Calculations on Y6FeTe2 [P-62m, #189] with r2SCAN+rVV10 yield a rigidity modulus of 30.7 GPa, a modulus of elasticity of 78.5 GPa, a Poisson coefficient of 0.28, a crystallographic density D_x of 5.78 g/cm^3, an inverse volume compressibility of 58.2 GPa and a universal elastic anisotropy (A_U) of 0.99.